First-principles data

Compound & Space group & Theory & Formation energy [eV/atom] \\
\hline
Li2RbAsCl6 & R-3, rhombohedral & DFT (PBEsol) & -1.46 \\